DFT-r2SCAN gives Mg3Ni2Ir3B (No. 189) a states at the Fermi level per eV per atom of its element (Ni 3d) of 1.01, a states at the Fermi level per eV per atom of its element (Ir 5d) of 0.63 and a states at the Fermi level per eV per atom of its element (B 2p) of 0.17.
DFT-r2SCAN predicts that Sr3Al2Sn2 (No. 71) has a states at the Fermi level per eV per atom of its element (Sr 4d) of 0.35, a states at the Fermi level per eV per atom of its element (Al 3p) of 0.22, a states at the Fermi level per eV per atom of its element (Sn 5s) of 0.002 and a states at the Fermi level per eV per atom of its element (Sn 5p) of 0.14.
DFT-r2SCAN gives Ca2Rh5GaB2 (P4/mbm) a states at the Fermi level per eV per atom of its element (Ca 3d) of 0.10, a states at the Fermi level per eV per atom of its element (Rh 4d) of 0.33, a states at the Fermi level per eV per atom of its element (Ga 4s) of 0.010, a states at the Fermi level per eV per atom of its element (Ga 4p) of 0.24 and a states at the Fermi level per eV per atom of its element (B 2p) of 0.16.
DFT-r2SCAN predicts that TiNb15 (Pm-3m) has a states at the Fermi level per eV per atom of its element (Ti 3d) of 1.90 and a states at the Fermi level per eV per atom of its element (Nb 4d) of 1.18.
r²SCAN+rVV10 predicts that FeNb4V3Se20 (No. 6) has a states at the Fermi level per eV per atom of its element (Fe 3d) of 0.51, a states at the Fermi level per eV per atom of its element (Nb 4d) of 0.50, a states at the Fermi level per eV per atom of its element (V 3d) of 0.86 and a states at the Fermi level per eV per atom of its element (Se 4p) of 0.17.
DFT-r2SCAN predicts that Ca4ScGa5 (No. 123) has a states at the Fermi level per eV per atom of its element (Ca 3d) of 0.28, a states at the Fermi level per eV per atom of its element (Sc 3d) of 0.69, a states at the Fermi level per eV per atom of its element (Ga 4s) of 0.043 and a states at the Fermi level per eV per atom of its element (Ga 4p) of 0.40.
DFT-r2SCAN predicts that Sc3IrGe3 (Pnma) has a states at the Fermi level per eV per atom of its element (Sc 3d) of 0.66, a states at the Fermi level per eV per atom of its element (Ir 5d) of 0.44, a states at the Fermi level per eV per atom of its element (Ge 4s) of 0.012 and a states at the Fermi level per eV per atom of its element (Ge 4p) of 0.15.
DFT-r2SCAN gives FeRh5Ga4 (No. 123) a states at the Fermi level per eV per atom of its element (Fe 3d) of 0.70, a states at the Fermi level per eV per atom of its element (Rh 4d) of 0.33, a states at the Fermi level per eV per atom of its element (Ga 4s) of 0.048 and a states at the Fermi level per eV per atom of its element (Ga 4p) of 0.11.
DFT-r2SCAN predicts that HfVInC (No. 187) has a states at the Fermi level per eV per atom of its element (Hf 5d) of 0.32, a states at the Fermi level per eV per atom of its element (V 3d) of 0.75, a states at the Fermi level per eV per atom of its element (In 5s) of 0.016, a states at the Fermi level per eV per atom of its element (In 5p) of 0.13 and a states at the Fermi level per eV per atom of its element (C 2p) of 0.045.
DFT-r2SCAN predicts that MnCo2Al3 (No. 123) has a states at the Fermi level per eV per atom of its element (Mn 3d) of 0.67, a states at the Fermi level per eV per atom of its element (Co 3d) of 0.31 and a states at the Fermi level per eV per atom of its element (Al 3p) of 0.11.
DFT-r2SCAN predicts that ordered Ta0.5Nb0.5W7 (No. 65) has a states at the Fermi level per eV per atom of its element (Ta 5d) of 0.24, a states at the Fermi level per eV per atom of its element (Nb 4d) of 0.26 and a states at the Fermi level per eV per atom of its element (W 5d) of 0.29.
DFT-r2SCAN gives Pt7InBi2P2 (I4/mmm) a states at the Fermi level per eV per atom of its element (Pt 5d) of 0.18, a states at the Fermi level per eV per atom of its element (In 5s) of 0.070, a states at the Fermi level per eV per atom of its element (In 5p) of 0.096, a states at the Fermi level per eV per atom of its element (Bi 6s) of 0.044, a states at the Fermi level per eV per atom of its element (Bi 6p) of 0.42 and a states at the Fermi level per eV per atom of its element (P 3p) of 0.18.